2×1-reconstructed clean Si(001), reaction GeH4(g) → GeH3* + H* (dissociative adsorption) at neighbouring atoms of two dimers in one row (bare Si and bare Si), 2.36 nm² cell
functional: transition-state theory on RPBE//r2SCAN+rVV10
remark: r2SCAN+rVV10 missed its lab check on barriers
log10 of the rate in s⁻¹ per unoccupied site for gas-phase reactant at 1 Torr crossing the barrier at 400 °C: 0.2
log10 of the rate in s⁻¹ per unoccupied site for gas-phase reactant at 1 Torr crossing the barrier at 600 °C: 0.9
log10 of the rate in s⁻¹ per unoccupied site for gas-phase reactant at 1 Torr crossing the barrier at 800 °C: 1.4
log10 of the rate in s⁻¹ per unoccupied site for gas-phase reactant at 1 Torr crossing the barrier at 1000 °C: 1.7

amorphous SiO2 with a surface OH concentration of 4.1 × 10¹⁴ cm⁻², etch step (*O)3SiF + ClF3(g) → (*O)2SiF2 + *OClF2 (ClF3 breaking the Si-O back bond), at the Si that starts bonded to F at 1.59, O at 1.60, O at 1.61 and O at 1.63 Å, whose 1.63 Å bond breaks, 1.45 nm² cell
functional: transition-state theory on r2SCAN+rVV10
remark: this method missed its lab check on barriers; a lower path may exist; one patch of a glass that a learned potential made; one site of one small amorphous model; the reference surface relaxed to a lower form; the surface is metastable, as it has a lower form
log10 of the forward rate per vacant site (s⁻¹) from the gas at a reactant partial pressure of 1 Torr and 250 °C: -0.6
log10 of the forward rate per vacant site (s⁻¹) from the gas at a reactant partial pressure of 1 Torr and 600 °C: 0.1
common logarithm of the rate coefficient in s⁻¹ for crossing the barrier from the adsorbed state at 25 °C: -1.7
common logarithm of the rate coefficient in s⁻¹ for crossing the barrier from the adsorbed state at 250 °C: 4.2
common logarithm of the rate coefficient in s⁻¹ for crossing the barrier from the adsorbed state at 600 °C: 7.4